PBEsol run on Pb₃Sn₂S₂Se₃ in R3m, No. 160, (11-20) slab, 4.2 Å film finished: surface energy = 0.24 J/m2